DFT results

Si(111):Cl, reaction P(SiH3)3(g) + Cl* → P(SiH3)2* + SiH3Cl(g) (exchange with a surface group; the two bonds swap partners) at a surface Si atom, calculated in a cell of 1.15 square nanometers by transition-state theory on HSE06-D3(BJ)//r²SCAN+rVV10 with a ωB97M-V cluster correction (remark: not checked against measurements) → log10 of the first-order rate constant in s⁻¹ for barrier crossing from the adsorbed state at 800 °C -6.2, log10 of the first-order rate constant in s⁻¹ for barrier crossing from the adsorbed state at 1000 °C -3.9
α-cristobalite SiO2(101) surface with a single-silanol density of 4.9 nm⁻², reaction O-H* + SiMe3(OEt) → O-SiMe2(OEt)* + CH4 (first ligand exchange), cell cross-section 1.63 nm² parallel to the surface by transition-state theory on ωB97M-V//r²SCAN+rVV10 (remark: r2SCAN+rVV10 missed its lab check on barriers) → log₁₀ of the first-order rate constant for reaction from the adsorbed state, in s⁻¹, at 100 °C -15.2, log₁₀ of the first-order rate constant for reaction from the adsorbed state, in s⁻¹, at 200 °C -9.5, log₁₀ of the first-order rate constant for reaction from the adsorbed state, in s⁻¹, at 300 °C -5.8, log₁₀ of the first-order rate constant for reaction from the adsorbed state, in s⁻¹, at 400 °C -3.2